| Crystal | Space group | Case | Theory | Result |
|---|---|---|---|---|
| NiGa2Se4 | P-3m1 | (0001) surface, ending in Se over Ga | r2SCAN+rVV10 | Δz of surface Se (positive away from the slab center) 0.00 Å |
| (001)-oriented TaNb4Se2S2 surface | #12 | Se termination above Nb | r2SCAN meta-GGA | γ_surf 0.8 J/m2 |